Calculated properties

rev-vdW-DF2 predicts that SiI2 adsorbed on Cu(111) (remark: some starts fell apart, so it may be short-lived) has a smallest bond length between I of the adsorbate and Cu of the surface of 2.70 angstrom, a smallest bond length between Si of the adsorbate and Cu of the surface of 2.31 angstrom and a maximum I–Si bond distance in the adsorbate of 2.68 angstrom.